Hf1 Ni2 P2 Zr1 (P3̄m1) by r2SCAN -> ΔEf -1.2 eV atom⁻¹